Calculated properties

formula  space group  case  method  remark  substitution energy [eV]
ZrScF6  Fm-3m, #225  point defect Nb_Zr, 1 out of 4  MS-PBEl  doubtful: it includes the strain energy of another functional's geometry  3.36
HgMgSi2As4  I-4, #82  point defect Sb_Si (site 2 of 2), 1 out of 16  HSE06  doubtful: the k-mesh, or the interpolation on it, may be too coarse  1.60